Computed values

Calculations on Pb4SSe2Te [P2/m, No. 10] with GFN1-xTB (tight binding) yield a lowest ω_opt(Γ) (< 0 if imaginary) of -74.52 cm⁻¹.
Calculations on HfZr2Rh6Ga3 [Immm, No. 71] with SevenNet-0 (machine-learned potential) yield a lowest ω_opt(Γ) (< 0 if imaginary) of 60.80 cm⁻¹.
Calculations on Sn4PbSi3 [R3m, No. 160] with DFT (r2SCAN) yield a lowest ω_opt(Γ) (< 0 if imaginary) of 31.21 cm⁻¹.
Calculations on LiTaOsSi [F-43m, No. 216] with PET-OMat-S (machine-learned potential) yield a lowest ω_opt(Γ) (< 0 if imaginary) of 189.3 cm⁻¹, an average lattice thermal conductivity at 300 K of 26.57 W/m·K and a Tr(κL)/3 at 300 K with zero isotopic mass variance of 26.90 W/m·K.
With DFT (r2SCAN), we obtain for MoGeO2 [R-3m, No. 166] a lowest ω_opt(Γ) (< 0 if imaginary) of 81.41 cm⁻¹.
Calculations on KAuF4 [I4/mcm, No. 140] with SevenNet-l3i5 (machine-learned potential) yield a lowest ω_opt(Γ) (< 0 if imaginary) of 46.74 cm⁻¹.
Calculations on Pt5Ag [P4/mmm, No. 123] with DFT (PBEsol) yield a lowest ω_opt(Γ) (< 0 if imaginary) of 47.61 cm⁻¹.
Calculations on LuScB2O6 [R-3, No. 148] (-1% uniaxial strain along [0001]) with CAM-B3LYP yield a lowest ω_opt(Γ) (< 0 if imaginary) of 145.7 cm⁻¹.
With hybrid DFT (HSE06), we obtain for K2CdCl2Br2 [I4/mmm, No. 139] a lowest ω_opt(Γ) (< 0 if imaginary) of 29.82 cm⁻¹.
With DFT (PBEsol), we obtain for LaCu2GeSi [I4mm, No. 107] a lowest ω_opt(Γ) (< 0 if imaginary) of 75.28 cm⁻¹.
Calculations on In3BSb4 [I-42m, No. 121] with hybrid DFT (HSE06) yield a lowest ω_opt(Γ) (< 0 if imaginary) of 49.46 cm⁻¹.
Calculations on TiAu4 [I4/m] with AM05 yield a lowest ω_opt(Γ) (< 0 if imaginary) of 84.88 cm⁻¹.
Calculations on PtS [P42/m, No. 84] with GFN1-xTB (tight binding) yield a lowest ω_opt(Γ) (< 0 if imaginary) of 60.60 cm⁻¹.
Calculations on YNiAgZn [R3m] with SevenNet-l3i5 (machine-learned potential) yield a lowest ω_opt(Γ) (< 0 if imaginary) of 93.88 cm⁻¹.
Calculations on W2SiP [P4mm] with PET-OMAD-S (machine-learned potential) yield a lowest ω_opt(Γ) (< 0 if imaginary) of 148.1 cm⁻¹.
With DFT (PBEsol), we obtain for Nb2AlMo [P4/mmm] a lowest ω_opt(Γ) (< 0 if imaginary) of 141.8 cm⁻¹, a basal-plane ρe-ph at 300 K of 34.55 μΩ cm, a c-axis electron-phonon resistivity at 300 K of 59.63 μΩ cm, an EPC constant λ of 0.660 and an average distance an electron travels between collisions at 300 K of 2.996 nm.
Calculations on MnFe2Ni [P4/mmm, No. 123] (at 2.5 GPa) with PET-OMat-S (machine-learned potential) (remark: doubtful: it relaxed to a cell whose proportions differ from the given one's by over 8%) yield a lowest ω_opt(Γ) (< 0 if imaginary) of 194.2 cm⁻¹.
With DFT-LDA, we obtain for NiAsSe [Pmn21, No. 31] a lowest ω_opt(Γ) (< 0 if imaginary) of 109.2 cm⁻¹.
Calculations on MgScGe2 [P4/mmm, No. 123] with hybrid DFT (HSE06) yield a lowest ω_opt(Γ) (< 0 if imaginary) of 119.8 cm⁻¹.
With PET-MAD-S 1.6 (machine-learned potential), we obtain for K3HF2 [P-3m1, No. 164] a lowest ω_opt(Γ) (< 0 if imaginary) of 88.13 cm⁻¹.
With DFT (PBEsol), we obtain for Ag3AsSe4 [P-43m, No. 215] a lowest ω_opt(Γ) (< 0 if imaginary) of 19.71 cm⁻¹.
Calculations on Nb3W [Pm-3n, No. 223] (+1.12% shear strain between [001] and [110]) with DFT (PBEsol) yield a lowest ω_opt(Γ) (< 0 if imaginary) of 102.1 cm⁻¹.
Calculations on beta-WB [Cmcm] (+2.4% uniaxial strain along [010], other dimensions held) with DFT (r2SCAN) yield a lowest ω_opt(Γ) (< 0 if imaginary) of 137.6 cm⁻¹.
Calculations on In5SnSb3Te [P1, No. 1] (-3.6% uniaxial strain along [010]) with DFT (r2SCAN) yield a lowest ω_opt(Γ) (< 0 if imaginary) of 46.00 cm⁻¹.